{"compound": "Ge4SnSSe4", "space_group": "R3m", "method": "HSE06", "computed lowest direct band-gap energy E_dir [eV]": 0.654}
{"compound": "ScSbO4", "space_group": "P2/c", "method": "vdW-DF", "remark": "doubtful", "electron effective mass m* [m_e]": 0.54}
{"compound": "Co3Ga2Ge", "space_group": "Cmmm", "method": "GGA-PBEsol", "longitudinal sound velocity vl (polycrystalline) [km/s]": 5.557, "S-wave velocity of the polycrystalline material [km/s]": 2.769, "θD^el [K]": 408.7}
{"compound": "Zr2N", "space_group": "P42/mnm", "system": "on the lattice of Ti2N", "method": "HSE06", "density of states within about 0.2 eV of the Fermi energy [states/eV per atom]": 0.418}
{"compound": "tetragonal Au5Pt3", "space_group": "P4/mmm", "method": "HSE06", "formation energy [eV/atom]": 0.02}
{"compound": "tetragonal AuCuIn4", "space_group": "P4/mmm", "system": "+0.5% equibiaxial strain in (110)", "method": "PET-MAD-S 1.6 (machine-learned potential)", "lowest optical phonon frequency at Γ (imaginary shown as negative) [cm⁻¹]": 55.79}
{"compound": "tetragonal NaAlHfO4", "space_group": "I-4", "system": "at the lattice parameters of NaAlVO4", "method": "r2SCAN+rVV10", "computed lowest direct band-gap energy E_dir [eV]": 5.215}
{"compound": "tetragonal Pt8NiPd", "space_group": "P4/m", "method": "CHGNet 0.3.0 (machine-learned potential)", "lowest optical phonon frequency at Γ (imaginary shown as negative) [cm⁻¹]": 54.59}